First-principles data

When tetragonal pentamolybdenum trisilicide (100) deposited on cubic barium zirconate (100) is calculated with r²SCAN+rVV10, the shortest film–substrate distance is 2.03 Å and the interfacial dipole energy is 1.23 eV. We ran r²SCAN+rVV10 with HSE06 band edges on Cmcm CrB(010) on Pmn21 Te2SO7(010) (remark: this method failed a lab check: a barrier's change between two metals on one substrate) and found that its Ec − EF at the interface is 4.18 eV and its EF − Ev at the interface is 0.647 eV. We ran r²SCAN+rVV10 on Pnma PtSi(100) on P63/mmc YCuO2(11-20), fit 3 (remark: this method failed a lab check: work of separation) and found that its ideal work of separation is 2.17 J m⁻². When the a-SiO2–HfMn interface is calculated with r²SCAN with HSE06 band edges (remark: a learned potential made the glass; doubtful), the EF − Ev at the interface is 5.57 eV. When rhombohedral gallium oxide (01-12)/palmierite-type strontium orthovanadate (0001) is calculated with r²SCAN+rVV10 with HSE06 band edges, the valence band step from Sr3V2O8 to Ga2O3 is 0.373 eV and the conduction band step from Sr3V2O8 to Ga2O3 is -0.225 eV. We ran HSE06 with r²SCAN's spin-orbit shift on monolayer PtSTe stacked on monolayer germanium selenide and found that its calculated Eg(GeSe) is 1.82 eV and its calculated Eg(PtSTe) is 1.23 eV. We ran r²SCAN+rVV10 on NaCl-type thorium monoselenide (100) deposited on matlockite-type barium hydride chloride (001) (remark: this method failed a lab check: work of separation) and found that its ideal work of separation is 1.01 J m⁻². We ran r²SCAN on the a-SiO2–Tc3Co interface (remark: a learned potential made the glass) and found that its gate electrode EWF is 4.32 eV, its metal work function after separation from the dielectric is 4.31 eV and its unrelaxed W_sep is 1.33 J m⁻².